First-principles data

| formula | case | theory | remark | result |
|---|---|---|---|---|
| oxygen vacancy in amorphous In–Zn–O (In:Zn = 1:5) | Fermi level at the conduction band edge, relative to ½O$_2$ | r2SCAN | a learned potential made the glass; not checked against measurements; some of its traps are shallow in r2SCAN, and may ionise in a larger cell | standard deviation over sites of the formation energy (charge 0) 0.21 eV |
| Cl_O defect in a-In-Ga-O (In/Ga = 1/2) | Fermi level at E$_c$, μ referenced to ½E[Cl$_2$] and ½E[O$_2$] | HSE06 | a learned potential made the glass; not checked against measurements | standard deviation over sites of the formation energy (charge +1) 0.71 eV |
| oxygen vacancy in amorphous In–Zn–O (In:Zn = 1:1) | Fermi level at the conduction band edge, relative to ½O$_2$ | HSE06 | a learned potential made the glass; not checked against measurements | standard deviation over sites of the formation energy (charge +2) 0.66 eV |
| N_O defect in a-In-Zn-O (In/Zn = 5/1) | Fermi level at E$_c$, μ referenced to ½E[N$_2$] and ½E[O$_2$] | HSE06 (relaxed in HSE06) | a learned potential made the glass; not checked against measurements, and a related check on crystals missed | standard deviation over sites of the formation energy (charge +1) 0.42 eV; standard deviation over sites of the formation energy (charge 0) 0.24 eV; standard deviation over sites of the formation energy (charge -1) 0.26 eV |
| chlorine incorporated in place of oxygen in an amorphous oxide of In, Ga and Zn in the atomic ratio 2:1:1 | Fermi level at E$_c$, μ referenced to ½E[Cl$_2$] and ½E[O$_2$] | DD-PBE0 | a learned potential made the glass; not checked against measurements | standard deviation over sites of the formation energy (charge +1) 0.49 eV |
| hydrogen interstitial defect in amorphous In-Ga-Zn oxide of metal composition In:Ga:Zn = 10:1:1 | Fermi level at the conduction band edge, relative to ½H$_2$ | HSE06 | a learned potential made the glass; not checked against measurements; some of its traps are shallow in r2SCAN, and may ionise in a larger cell | standard deviation over sites of the formation energy (charge -1) 0.53 eV |
| nitrogen incorporated in place of oxygen in an amorphous oxide of In, Ga and Zn in the atomic ratio 5:1:6 | Fermi level at E$_c$, μ referenced to ½E[N$_2$] and ½E[O$_2$] | HISS | a learned potential made the glass; not checked against measurements, and a related check on crystals missed; a single hole may be bound too weakly | standard deviation over sites of the formation energy (charge 0) 0.31 eV |
| hydrogen interstitial defect in amorphous In-Ga-Zn oxide of metal composition In:Ga:Zn = 5:1:3 | Fermi level at the conduction band edge, relative to ½H$_2$ | r2SCAN | a learned potential made the glass; not checked against measurements; some of its traps are shallow in r2SCAN, and may ionise in a larger cell | standard deviation over sites of the formation energy (charge -1) 0.33 eV |
| interstitial oxygen in low-density amorphous InGaZnO$_4$ (4.75 g/cm³) | Fermi level at the conduction band edge, relative to ½O$_2$ | HISS | a learned potential made the glass; not checked against measurements, and a related check on crystals missed | standard deviation over sites of the formation energy (charge 0) 0.22 eV; standard deviation over sites of the formation energy (charge -2) 0.39 eV |
| oxygen vacancy (V_O) in amorphous indium gallium zinc oxide with In:Ga:Zn = 2:1:2 | Fermi level at the conduction band edge, relative to ½O$_2$ | HISS | a learned potential made the glass; not checked against measurements; some of its traps are shallow in r2SCAN, and may ionise in a larger cell | standard deviation over sites of the formation energy (charge 0) 0.41 eV |
| oxygen vacancy (V_O) in amorphous indium gallium zinc oxide with In:Ga:Zn = 3:2:1 | Fermi level at the conduction band edge, relative to ½O$_2$ | HSE06 | a learned potential made the glass; not checked against measurements | standard deviation over sites of the formation energy (charge +2) 0.57 eV |
| oxygen vacancy point defect in non-crystalline In$_2$O$_3$ | Fermi level at the conduction band edge, relative to ½O$_2$ | r2SCAN | a learned potential made the glass; not checked against measurements; some of its traps are shallow in r2SCAN, and may ionise in a larger cell | standard deviation over sites of the formation energy (charge 0) 0.34 eV |